Relaxed structures from a DFT study of Au on Ga's site at the As core of the perfect 60° dislocation in GaAs (F-43m)

They can include metastable forms and reference structures, such as a clean host or a free molecule. Learned potentials proposed many of the starting structures, and made any amorphous part.

The defect in the dipole's cell (As288AuGa287, net moment 1.8 μB), relaxed in r2SCAN:
576
Lattice="18.9511 -19.7375 -0.8986 22.6495 19.7375 0.508 0 0 16.0337" pbc="T T T"
As 24.827 -0.434 -0.225
As 23.02 -3.711 0.012
Ga 18.342 -2.884 -0.003
Ga 25.325 -2.87 0.015
Ga 23.188 -6.176 0.139
As 16.105 -3.761 0.087
As 20.633 -16.864 0.206
Ga 23.012 -16.032 0.2
As 23.194 -13.564 0.231
Ga 25.565 -12.774 0.245
As 25.614 -10.278 0.227
Ga 20.937 -9.458 0.22
As 20.881 -6.996 0.161
As 27.96 -6.912 0.205
Ga 16.276 -6.201 0.221
As 30.339 -3.432 0.188
Ga 16.122 -16.04 0.265
As 16.28 -13.585 0.325
Ga 18.586 -12.747 0.263
As 18.631 -10.29 0.265
Ga 27.959 -9.431 0.267
Ga 30.303 -5.989 0.271
Ga 14.076 -9.484 0.383
As 14.018 -7.063 0.386
Ga 11.646 -3.018 0.407
As 11.128 -0.652 0.381
As 11.79 -10.292 0.51
Ga 32.876 -2.739 0.493
Ga 9.479 -6.374 0.618
As 7.164 -7.053 0.722
As 9.472 -3.995 0.743
As 40.422 -0.439 0.661
As 33.502 -0.318 0.738
Ga 35.912 0.442 0.692
As 36.46 2.866 0.837
Ga 5.158 -2.866 0.872
Ga 1.192 0.438 1.043
Ga 32.141 3.969 1.008
Ga 34.449 7.041 0.959
As 5.676 -0.458 1.063
Ga 8.069 0.35 1.053
As 8.764 2.712 1.105
As 29.905 3.11 1.145
As 32.135 6.357 1.06
As 11.318 6.015 1.232
Ga 27.565 7.075 1.24
Ga 29.817 10.279 1.162
Ga 13.61 6.941 1.325
As 13.668 9.466 1.272
As 27.524 9.494 1.256
Ga 16.004 10.281 1.348
Ga 25.329 13.584 1.338
Au 11.253 3.416 1.355
Ga 25.451 3.742 1.415
As 18.406 6.148 1.411
As 25.316 6.187 1.354
Ga 20.709 6.978 1.405
As 20.669 9.44 1.376
Ga 22.972 10.277 1.35
As 23.026 12.733 1.378
As 16.069 12.769 1.353
Ga 18.426 13.559 1.395
As 25.494 16.033 1.417
As 16.268 2.833 1.479
As 23.217 2.858 1.509
Ga 18.564 3.681 1.5
As 18.622 16.023 1.456
Ga 20.995 16.862 1.463
As 14.453 -0.553 1.567
Ga 16.682 0.386 1.672
Ga 23.625 0.419 1.736
As 21.369 -0.443 1.755
As 28.276 -0.357 1.776
As 19.523 -3.72 2.024
Ga 21.8 -2.884 1.986
As 26.606 -3.655 2.064
Ga 14.939 -2.933 2.072
Ga 28.952 -2.771 2.121
Ga 30.271 0.904 2.07
Ga 19.532 -16.027 2.22
Ga 22.048 -12.741 2.236
As 22.1 -10.273 2.226
Ga 24.433 -9.459 2.22
As 17.427 -7.019 2.226
As 24.394 -6.98 2.16
Ga 19.706 -6.176 2.157
Ga 26.72 -6.135 2.186
As 17.196 -16.887 2.258
As 19.714 -13.568 2.26
Ga 15.187 -12.733 2.344
As 29.118 -10.299 2.295
Ga 17.491 -9.465 2.274
As 31.479 -6.88 2.307
As 15.205 -10.299 2.373
Ga 12.876 -6.265 2.406
As 12.75 -3.855 2.393
Ga 10.645 -9.524 2.537
Ga 33.855 -6.121 2.452
As 34.015 -3.635 2.505
As 10.618 -7.127 2.595
Ga 36.45 -2.864 2.568
As 36.968 -0.433 2.686
Ga 39.35 0.417 2.675
Ga 6.078 -6.207 2.75
As 6.162 -3.778 2.849
Ga 8.465 -3.087 2.786
Ga 32.572 0.729 2.787
Ga 35.464 3.787 2.861
As 35.544 6.209 2.943
As 2.261 -0.42 3.044
As 33.173 3.085 2.981
As 9.053 -0.722 3.062
Ga 4.637 0.434 3.071
As 5.178 2.858 3.106
Ga 7.635 3.602 3.096
As 7.774 6.102 3.148
Ga 31 7.115 3.088
As 30.968 9.516 3.144
Ga 28.765 3.905 3.167
As 28.721 6.311 3.227
Ga 10.157 6.904 3.193
As 12.747 2.663 3.299
As 14.874 6.114 3.341
As 24.115 9.455 3.347
Ga 12.489 10.324 3.253
Ga 26.396 10.306 3.277
As 26.428 12.74 3.325
As 26.602 2.914 3.426
As 21.885 6.158 3.414
Ga 17.194 6.959 3.397
Ga 24.163 7.006 3.362
As 17.18 9.441 3.359
Ga 19.507 10.26 3.38
As 19.572 12.727 3.396
Ga 21.9 13.561 3.393
Ga 24.429 16.886 3.438
Ga 13.201 0.244 3.48
As 19.776 2.855 3.531
Ga 15.006 3.619 3.456
Ga 22.047 3.702 3.498
As 22.095 16.019 3.458
As 17.906 -0.449 3.725
Ga 20.166 0.408 3.719
Ga 27.047 0.497 3.728
As 24.826 -0.433 3.784
As 23.019 -3.711 4.021
Ga 18.34 -2.882 4.006
Ga 25.325 -2.87 4.024
Ga 23.188 -6.176 4.148
As 16.103 -3.76 4.096
As 20.635 -16.865 4.219
Ga 23.014 -16.031 4.212
As 23.196 -13.564 4.24
Ga 25.568 -12.777 4.244
As 25.614 -10.281 4.235
Ga 20.936 -9.458 4.227
As 20.88 -6.996 4.17
As 27.96 -6.915 4.216
Ga 16.274 -6.199 4.23
As 30.338 -3.433 4.198
Ga 16.122 -16.039 4.275
As 16.28 -13.585 4.334
Ga 18.586 -12.746 4.272
As 18.63 -10.289 4.274
Ga 27.958 -9.435 4.278
Ga 30.303 -5.992 4.281
Ga 14.075 -9.483 4.391
As 14.016 -7.061 4.394
Ga 11.645 -3.013 4.417
As 11.144 -0.643 4.372
As 11.79 -10.291 4.519
Ga 32.876 -2.74 4.502
Ga 9.479 -6.369 4.625
As 7.165 -7.05 4.731
As 9.471 -3.988 4.748
As 40.422 -0.44 4.671
As 33.502 -0.319 4.747
Ga 35.912 0.442 4.702
As 36.46 2.865 4.846
Ga 5.174 -2.856 4.878
Ga 32.14 3.969 5.016
Ga 34.449 7.041 4.968
As 5.716 -0.443 5.069
Ga 8.15 0.334 5.051
Ga 1.193 0.437 5.054
As 8.828 2.745 5.115
As 32.134 6.357 5.069
As 29.905 3.11 5.153
Ga 11.382 3.439 5.226
As 11.32 5.996 5.234
Ga 27.565 7.076 5.249
Ga 29.818 10.281 5.171
Ga 13.654 6.911 5.323
As 13.658 9.439 5.278
As 27.525 9.495 5.265
Ga 25.334 13.588 5.346
Ga 25.451 3.743 5.424
As 18.408 6.15 5.415
As 25.317 6.188 5.363
Ga 20.711 6.981 5.413
As 20.671 9.442 5.384
Ga 16 10.266 5.354
Ga 22.974 10.28 5.359
As 23.03 12.736 5.387
As 16.064 12.757 5.361
Ga 18.423 13.553 5.403
As 25.506 16.039 5.425
As 16.286 2.83 5.494
As 23.217 2.859 5.519
Ga 18.575 3.684 5.517
As 18.62 16.018 5.465
Ga 20.994 16.86 5.473
As 14.469 -0.56 5.584
Ga 16.692 0.384 5.689
Ga 23.625 0.421 5.745
As 21.369 -0.443 5.764
As 28.276 -0.358 5.784
As 19.523 -3.72 6.033
Ga 21.799 -2.884 5.995
As 26.606 -3.656 6.073
Ga 14.942 -2.94 6.09
Ga 28.951 -2.772 6.13
Ga 30.27 0.904 6.078
Ga 19.533 -16.027 6.23
Ga 22.049 -12.74 6.244
As 22.1 -10.273 6.235
Ga 24.432 -9.461 6.229
As 17.426 -7.017 6.235
As 24.394 -6.982 6.168
Ga 19.705 -6.175 6.165
Ga 26.72 -6.138 6.196
As 17.197 -16.887 6.267
As 19.715 -13.568 6.269
As 29.122 -10.327 6.297
Ga 17.49 -9.464 6.282
As 31.477 -6.892 6.314
Ga 15.186 -12.732 6.351
As 15.205 -10.298 6.381
Ga 12.874 -6.266 6.415
As 12.751 -3.854 6.401
Ga 10.644 -9.522 6.545
Ga 33.854 -6.127 6.46
As 34.014 -3.64 6.513
As 10.616 -7.124 6.603
Ga 36.449 -2.867 6.576
As 36.968 -0.435 6.694
Ga 39.349 0.416 6.684
Ga 6.078 -6.206 6.759
Ga 8.466 -3.092 6.795
Ga 32.571 0.729 6.795
As 6.162 -3.776 6.859
Ga 35.462 3.788 6.868
As 2.274 -0.418 7.049
As 33.172 3.085 6.989
As 35.543 6.209 6.951
As 9.057 -0.725 7.089
Ga 4.657 0.433 7.073
As 5.209 2.86 7.106
Ga 7.668 3.612 7.125
Ga 31 7.116 7.096
Ga 28.765 3.905 7.175
As 7.767 6.105 7.161
As 28.721 6.312 7.236
Ga 10.151 6.874 7.227
As 30.968 9.516 7.153
As 12.681 2.702 7.319
Ga 12.491 10.31 7.262
Ga 26.396 10.306 7.285
As 26.429 12.741 7.334
As 26.603 2.914 7.434
Ga 14.999 3.63 7.44
As 14.881 6.117 7.361
As 21.886 6.159 7.422
Ga 17.206 6.96 7.406
Ga 24.163 7.007 7.371
As 17.18 9.44 7.368
As 24.116 9.456 7.355
Ga 19.507 10.26 7.388
As 19.572 12.727 7.405
Ga 21.901 13.562 7.4
Ga 24.435 16.887 7.444
Ga 13.157 0.24 7.45
As 19.781 2.855 7.544
Ga 22.051 3.703 7.511
As 22.099 16.02 7.466
As 17.91 -0.45 7.74
Ga 20.169 0.408 7.731
Ga 27.047 0.498 7.736
As 24.826 -0.432 7.792
As 23.019 -3.711 8.028
Ga 18.342 -2.883 8.017
Ga 25.324 -2.869 8.031
As 16.106 -3.761 8.11
As 20.647 -16.864 8.222
Ga 23.033 -16.032 8.217
As 23.197 -13.564 8.248
As 25.613 -10.282 8.244
Ga 20.935 -9.457 8.236
As 20.88 -6.995 8.177
As 27.961 -6.926 8.221
Ga 16.275 -6.201 8.241
Ga 23.187 -6.176 8.156
As 30.337 -3.439 8.205
Ga 16.118 -16.039 8.281
As 16.28 -13.585 8.341
Ga 25.565 -12.776 8.264
Ga 18.585 -12.745 8.279
As 18.629 -10.289 8.281
Ga 27.961 -9.451 8.285
Ga 30.302 -5.998 8.288
Ga 14.075 -9.483 8.4
As 14.016 -7.061 8.402
Ga 11.648 -3.022 8.427
As 11.143 -0.649 8.398
As 11.79 -10.291 8.526
Ga 32.874 -2.743 8.51
Ga 9.478 -6.369 8.635
As 7.165 -7.05 8.739
As 40.427 -0.441 8.677
Ga 35.91 0.441 8.709
As 9.472 -3.987 8.759
As 33.5 -0.321 8.755
Ga 5.175 -2.856 8.889
As 36.457 2.865 8.853
Ga 32.14 3.97 9.024
Ga 34.448 7.042 8.976
As 5.713 -0.441 9.083
Ga 8.144 0.33 9.077
Ga 1.2 0.438 9.059
As 32.134 6.358 9.077
As 8.826 2.742 9.151
As 29.905 3.11 9.162
Ga 29.818 10.281 9.179
Ga 11.365 3.445 9.292
As 11.319 5.996 9.268
Ga 13.656 6.913 9.344
Ga 27.565 7.076 9.257
As 13.659 9.438 9.291
As 27.525 9.495 9.273
Ga 25.453 3.743 9.434
As 18.407 6.149 9.427
As 25.317 6.187 9.371
Ga 20.712 6.979 9.422
As 20.67 9.441 9.393
Ga 16.001 10.265 9.365
Ga 22.974 10.279 9.367
As 23.03 12.736 9.395
As 16.064 12.755 9.37
Ga 18.423 13.552 9.412
Ga 25.334 13.588 9.354
As 25.507 16.039 9.434
As 16.259 2.831 9.493
As 23.22 2.859 9.528
Ga 18.561 3.684 9.517
As 18.621 16.018 9.473
Ga 20.996 16.86 9.479
As 14.45 -0.543 9.579
Ga 16.681 0.384 9.694
As 21.371 -0.444 9.774
As 28.277 -0.358 9.791
Ga 23.627 0.42 9.755
As 19.525 -3.721 10.042
Ga 21.802 -2.885 10.004
As 26.606 -3.656 10.077
Ga 14.935 -2.929 10.092
Ga 28.951 -2.771 10.136
Ga 30.27 0.904 10.086
Ga 19.53 -16.027 10.229
As 22.099 -10.272 10.241
Ga 24.431 -9.459 10.239
As 17.428 -7.02 10.244
As 24.394 -6.981 10.175
Ga 19.706 -6.176 10.175
Ga 26.719 -6.136 10.198
As 17.195 -16.888 10.27
As 19.714 -13.568 10.275
Ga 22.047 -12.739 10.253
As 29.121 -10.325 10.311
Ga 17.491 -9.466 10.291
As 31.477 -6.891 10.323
Ga 15.186 -12.733 10.359
As 15.205 -10.299 10.388
Ga 12.876 -6.268 10.425
As 12.752 -3.856 10.412
Ga 33.853 -6.127 10.469
As 34.014 -3.64 10.52
Ga 10.644 -9.523 10.553
As 10.618 -7.126 10.611
Ga 36.449 -2.867 10.583
As 36.967 -0.435 10.7
Ga 39.349 0.416 10.688
Ga 6.077 -6.207 10.768
Ga 8.465 -3.093 10.807
Ga 32.572 0.729 10.803
As 6.162 -3.777 10.87
Ga 35.463 3.788 10.877
As 33.172 3.085 10.997
As 35.543 6.209 10.959
As 9.049 -0.727 11.113
As 2.272 -0.419 11.058
Ga 4.653 0.434 11.087
As 5.205 2.861 11.121
Ga 31 7.116 11.104
Ga 7.663 3.613 11.159
Ga 28.766 3.905 11.184
As 7.765 6.106 11.179
As 28.721 6.311 11.244
As 30.968 9.516 11.161
Ga 10.147 6.877 11.26
Ga 12.49 10.31 11.277
Ga 26.396 10.305 11.294
As 26.428 12.74 11.342
As 12.674 2.704 11.359
As 26.604 2.913 11.443
As 14.88 6.118 11.378
As 21.885 6.158 11.432
Ga 17.206 6.96 11.418
Ga 24.163 7.006 11.379
As 17.18 9.44 11.38
As 24.115 9.455 11.364
Ga 19.507 10.259 11.397
As 19.572 12.726 11.414
Ga 21.901 13.561 11.409
Ga 13.158 0.239 11.47
As 19.774 2.854 11.545
Ga 14.995 3.632 11.457
Ga 22.047 3.702 11.514
As 22.098 16.019 11.474
Ga 24.434 16.887 11.453
As 17.904 -0.45 11.744
Ga 20.165 0.408 11.736
Ga 27.049 0.497 11.744
As 24.829 -0.434 11.8
As 23.021 -3.712 12.037
Ga 18.342 -2.884 12.024
Ga 25.326 -2.871 12.039
As 16.104 -3.759 12.111
As 20.629 -16.865 12.225
Ga 23.005 -16.029 12.219
Ga 20.936 -9.459 12.245
As 20.881 -6.997 12.186
As 27.959 -6.91 12.224
Ga 16.275 -6.2 12.247
Ga 23.188 -6.177 12.164
As 30.338 -3.432 12.211
Ga 16.122 -16.04 12.289
As 16.28 -13.585 12.349
As 23.194 -13.562 12.256
Ga 25.565 -12.773 12.284
Ga 18.586 -12.747 12.287
As 18.631 -10.291 12.29
As 25.613 -10.277 12.252
Ga 27.956 -9.428 12.29
Ga 30.302 -5.99 12.294
Ga 14.076 -9.485 12.408
As 14.018 -7.064 12.41
Ga 11.647 -3.024 12.439
As 11.14 -0.651 12.414
As 11.79 -10.292 12.534
Ga 32.876 -2.74 12.517
Ga 9.479 -6.373 12.643
As 7.165 -7.052 12.748
As 40.421 -0.441 12.684
Ga 35.912 0.442 12.716
As 9.471 -3.992 12.769
As 33.503 -0.319 12.763
Ga 5.172 -2.856 12.899
As 36.46 2.865 12.861
Ga 32.141 3.969 13.033
Ga 34.449 7.041 12.984
As 5.709 -0.443 13.094
Ga 8.139 0.335 13.1
Ga 1.191 0.437 13.064
As 32.135 6.357 13.085
As 8.815 2.746 13.183
As 29.906 3.11 13.171
Ga 29.817 10.28 13.187
As 11.313 6.003 13.298
Ga 27.565 7.075 13.266
As 13.658 9.44 13.304
As 27.525 9.494 13.282
Ga 11.362 3.448 13.355
Ga 25.451 3.742 13.44
As 18.406 6.149 13.438
As 25.316 6.187 13.379
Ga 13.651 6.912 13.365
Ga 20.711 6.979 13.431
As 20.67 9.441 13.401
Ga 16 10.266 13.376
Ga 22.974 10.278 13.375
As 23.029 12.735 13.403
As 16.064 12.757 13.378
Ga 18.423 13.553 13.42
Ga 25.333 13.587 13.363
As 25.504 16.038 13.442
As 16.265 2.831 13.5
As 23.217 2.858 13.534
Ga 18.564 3.683 13.524
As 18.619 16.018 13.481
Ga 20.993 16.86 13.487
As 14.451 -0.551 13.59
Ga 16.681 0.383 13.702
As 21.37 -0.444 13.78
As 28.277 -0.357 13.8
Ga 23.626 0.419 13.761
As 19.525 -3.721 14.049
Ga 21.801 -2.885 14.011
As 26.607 -3.655 14.088
Ga 14.94 -2.935 14.099
Ga 28.952 -2.771 14.145
Ga 30.271 0.904 14.095
Ga 19.532 -16.027 14.241
Ga 24.433 -9.458 14.248
As 24.395 -6.98 14.184
Ga 19.707 -6.177 14.182
Ga 26.72 -6.135 14.209
As 17.196 -16.887 14.281
As 19.714 -13.569 14.284
Ga 22.047 -12.741 14.262
As 22.1 -10.273 14.251
As 29.116 -10.29 14.306
Ga 17.491 -9.466 14.299
As 17.428 -7.019 14.251
As 31.479 -6.878 14.329
Ga 15.187 -12.733 14.368
As 15.206 -10.299 14.398
Ga 12.877 -6.271 14.432
As 12.754 -3.86 14.419
Ga 33.855 -6.12 14.477
As 34.015 -3.635 14.529
Ga 10.644 -9.525 14.562
As 10.618 -7.128 14.62
Ga 36.45 -2.864 14.592
As 36.968 -0.433 14.71
Ga 39.35 0.417 14.698
Ga 6.075 -6.21 14.776
Ga 8.46 -3.099 14.815
Ga 32.573 0.729 14.811
As 6.157 -3.782 14.878
Ga 35.465 3.787 14.885
As 33.174 3.085 15.006
As 35.544 6.209 14.967
As 9.029 -0.736 15.129
As 2.258 -0.42 15.063
Ga 4.633 0.434 15.089
As 5.166 2.86 15.114
Ga 31 7.115 15.113
Ga 7.608 3.605 15.181
Ga 28.765 3.905 15.192
As 7.771 6.106 15.185
As 30.968 9.515 15.169
As 28.721 6.311 15.253
Ga 10.152 6.92 15.291
Ga 12.488 10.328 15.284
Ga 26.395 10.304 15.302
As 12.698 2.687 15.393
As 14.874 6.12 15.397
As 21.884 6.157 15.44
Ga 17.198 6.96 15.428
Ga 24.163 7.005 15.387
As 17.18 9.441 15.389
As 24.114 9.454 15.372
Ga 19.507 10.26 15.405
As 19.572 12.727 15.422
As 26.426 12.738 15.351
Ga 21.9 13.561 15.417
Ga 13.166 0.242 15.485
As 26.602 2.913 15.451
Ga 14.989 3.627 15.466
Ga 22.047 3.701 15.522
As 22.094 16.019 15.482
Ga 24.428 16.886 15.46
As 19.775 2.854 15.553
Ga 20.166 0.408 15.743
As 17.906 -0.45 15.751
Ga 27.047 0.497 15.753
